DFT results

## InGaZnO4 in the amorphous state, H atom (neighbours Ga at 1.60 Å (which has 3 O), Zn at 2.01 Å (4 O); nearest O at 2.53 and 2.63 Å) at interstitial H (charge -1; as H on metal; nearest metals Ga at 1.6 Å, Zn at 2.0 Å, Ga at 2.8 Å, In at 3.0 Å and Ga at 3.3 Å)
r²SCAN results
remark: such values missed their lab check, which had only other elements; a learned potential made the glass; usually not the lowest form at this charge; includes a lasting rearrangement of the glass
quadrupole coupling C_Q of ²H: 0.070 MHz
field-gradient asymmetry η: 0.14